First-principles data

With r2SCAN+rVV10, we obtain for Hf(NMe2)4 adsorbed on bare tetragonal SrTiO3(001), TiO2-ended (coverage 0.83 per nm², intact) (remark: partly dissociated, with a bond stretched by over 18%; the real surface's reconstruction is left out; at best metastable, as a reacted form is lower in r2SCAN+rVV10; a bond of the surface opens) a surface distortion energy of 3.05 eV, a ΔE_def of the adsorbate of 5.19 eV, an interaction energy between the deformed adsorbate and the deformed surface of -12.61 eV and a nonlocal vdW term of the adsorption energy of -1.16 eV.
With r2SCAN+rVV10, we obtain for C2H4-adsorbed hydroxylated m-HfO2 (001) surface, 7.6 bridging OH groups/nm² (molecular adsorbate, areal density 0.95 nm⁻²) a surface distortion energy of 0.04 eV, a ΔE_def of the adsorbate of 0.00 eV, an interaction energy between the deformed adsorbate and the deformed surface of -0.48 eV, a nonlocal vdW term of the adsorption energy of -0.21 eV, an adsorption-induced change in zero-point energy of 0.05 eV and a highest harmonic vibrational frequency of the adsorbate of 3219 1/cm.
Calculations on AsH3 on the bare GaN(10-10) surface (molecular adsorbate, areal density 1.01 nm⁻²) with r2SCAN+rVV10 yield a surface distortion energy of 0.14 eV, a ΔE_def of the adsorbate of 0.11 eV, an interaction energy between the deformed adsorbate and the deformed surface of -1.13 eV, a nonlocal vdW term of the adsorption energy of -0.21 eV, an adsorption-induced change in zero-point energy of 0.07 eV and a highest harmonic vibrational frequency of the adsorbate of 2296 1/cm.
Calculations on acetylacetone (enol) adsorbed on α-cristobalite SiO2(101) with 4.9 Si-H per nm² (coverage 0.61 per nm², intact) with r2SCAN+rVV10 (remark: at best metastable, as a reacted form is lower in r2SCAN+rVV10) yield a surface distortion energy of 0.02 eV, a ΔE_def of the adsorbate of 0.01 eV, an interaction energy between the deformed adsorbate and the deformed surface of -0.46 eV and a nonlocal vdW term of the adsorption energy of -0.30 eV.
Calculations on N2 on clean Ni(111) (molecular adsorbate, areal density 1.20 nm⁻²) with r2SCAN+rVV10 yield a surface distortion energy of 0.10 eV, a ΔE_def of the adsorbate of 0.02 eV, an interaction energy between the deformed adsorbate and the deformed surface of -0.69 eV, a nonlocal vdW term of the adsorption energy of -0.15 eV, an adsorption-induced change in zero-point energy of 0.05 eV and a highest harmonic vibrational frequency of the adsorbate of 2237 1/cm.
Calculations on SiH2Cl2 adsorbed on hydroxylated monoclinic ZrO2(-111), with 2.3 terminal OH, 2.3 bridging OH and 2.3 H2O per nm² (molecular adsorbate, areal density 0.75 nm⁻²) with r2SCAN+rVV10 (remark: partly dissociated, with a bond stretched by over 18%; at best metastable, as a reacted form is lower in r2SCAN+rVV10; a bond of the surface opens) yield a surface distortion energy of 1.58 eV, a ΔE_def of the adsorbate of 2.83 eV, an interaction energy between the deformed adsorbate and the deformed surface of -5.81 eV, a nonlocal vdW term of the adsorption energy of -0.39 eV, an adsorption-induced change in zero-point energy of 0.05 eV and a highest harmonic vibrational frequency of the adsorbate of 2295 1/cm.
Calculations on PH3 adsorbed on bare amorphous Al2O3 (coverage 0.90 per nm², intact) with r2SCAN+rVV10 (remark: one small patch, and a learned potential made the glass) yield a surface distortion energy of 0.29 eV, a ΔE_def of the adsorbate of 0.08 eV, an interaction energy between the deformed adsorbate and the deformed surface of -1.22 eV, a nonlocal vdW term of the adsorption energy of -0.18 eV, an adsorption-induced change in zero-point energy of 0.09 eV and a highest harmonic vibrational frequency of the adsorbate of 2493 1/cm.
Calculations on ZnEt2 adsorbed on GaAs(100)-(2×2), ending in As dimers with one H each (coverage 0.78 per nm², intact) with r2SCAN+rVV10 yield a surface distortion energy of 0.01 eV, a ΔE_def of the adsorbate of 0.05 eV, an interaction energy between the deformed adsorbate and the deformed surface of -0.79 eV and a nonlocal vdW term of the adsorption energy of -0.43 eV.